compound & symmetry & case & functional & remark & result \\
\hline
α-PbO & No. 129 & Pb-site Ga, 1 of 16 replaced & rev-vdW-DF2 & - & net spin moment of the cell 1 μB; largest spin moment on one atom 0.222 μB \\
HfZrTi2O8 & Cm & V substituting for Ti (site 1 of 2), 1 in 6 & GGA-PBEsol & - & net spin moment of the cell 1 μB; largest spin moment on one atom 0.699 μB \\
rhombohedral Mg$_{2}$TaMoO$_{6}$ & No. 146 & neutral Mg antisite on the Ta site, 40-atom supercell & PW91 & not the ground state & net spin moment of the cell 9 μB; largest spin moment on one atom 2.266 μB \\
alpha-PbO2-type TiO$_{2}$ & - & neutral Ti vacancy, 24-atom supercell & r2SCAN+rVV10 & - & net spin moment of the cell 4 μB; largest spin moment on one atom 0.716 μB \\
tetragonal Co$_{2}$NiAl & No. 139 & Ni-site Cu, 1 of 8 replaced & GGA-PBEsol & doubtful & net spin moment of the cell 20.01 μB \\
monoclinic SnGe$_{3}$Si$_{2}$N$_{8}$ & No. 6 & Ge-site Al (site 3 of 3), 1 of 6 replaced & GGA-PBEsol & doubtful & net spin moment of the cell 0.267 μB; largest spin moment on one atom 0.082 μB \\
trigonal Ga$_{2}$AlP$_{3}$ & No. 156 & Ga-site Pb (site 3 of 4), 1 of 12 replaced & r²SCAN & doubtful & net spin moment of the cell 0.250 μB; largest spin moment on one atom 0.027 μB \\
rhombohedral Na$_{3}$AuS$_{2}$ & No. 167 & S-site As, dopant: As, 25% & PBE+D3(BJ) & - & net spin moment of the cell 1 μB; largest spin moment on one atom 0.234 μB \\
low cristobalite (SiO$_{2}$) & - & Si-site Sb, dopant: Sb, 12.5% & GGA-PBE & - & net spin moment of the cell 1 μB; largest spin moment on one atom 0.203 μB \\
cristobalite-type BPO$_{4}$ & - & neutral P vacancy, 30-atom supercell & GGA-PBEsol & - & net spin moment of the cell 1 μB; largest spin moment on one atom 0.156 μB \\
hexagonal LaCl$_{3}$ & No. 176 & Cl-site S, 1 of 18 replaced & GGA-PBE & - & net spin moment of the cell 0.999 μB; largest spin moment on one atom 0.480 μB \\
In2GaAlN4 & I-4 & neutral N interstitial, 32-atom cell & r²SCAN & - & net spin moment of the cell 1.074 μB; largest spin moment on one atom 0.256 μB \\